Computed values

[SevenNet-l3i5 (machine-learned potential)] GeSn2N4 (P21/m): V/N = 15.8 Å³ per atom
[MACE-MPA-0+D3(BJ) (machine-learned potential)] YInGa2Al2N6 (P1): V/N = 12.5 Å³ per atom
[GFN1-xTB (tight binding)] ordered Si0.5Sn0.5 (Pmma): V/N = 26.9 Å³ per atom
[PBEsol] ordered AlAs0.75Sb0.25 (Pmm2): V/N = 24.4 Å³ per atom